First-principles data

| compound | space group | method | remark | result |
|---|---|---|---|---|
| NaLi2PBr6 | R-3 | GGA-PBEsol | - | K_0 15 GPa |
| Cs2AgCl | Cmcm | r²SCAN | without LO-TO splitting | maximum zone-center phonon frequency (no LO-TO splitting) 127 cm⁻¹ |
| ordered Al0.25Ga0.75P0.25As0.5Sb0.25 | P1 | r²SCAN | - | ΔE_f -0.42 eV/atom |
| SbAlNP | P2221 | MGGAC | - | calculated energy band gap 0.00 eV |
| CuZn2Al | Pmmn | GGA-PBEsol | - | softest optical mode frequency at q = 0 (negative if unstable) 60.93 cm⁻¹ |
| CaCu2InS4 | I-42m | HSE | - | stiffness matrix element C33 77.68 GPa; stiffness matrix element C44 18.37 GPa; Poisson's ratio (Hill) 0.326; longitudinal sound velocity v_l (polycrystalline) 4.736 km/s; polycrystalline transverse sound velocity 2.406 km/s; Debye temperature (elastic) 295.6 K |
| Y2CuAgC | P4/mmm | MACE-MPA-0 (machine-learned potential) | - | softest optical mode frequency at q = 0 (negative if unstable) 39.08 cm⁻¹ |
| HfTiSn2C4 | P3m1 | GGA-PBEsol | - | Debye temperature (elastic) 384.4 K |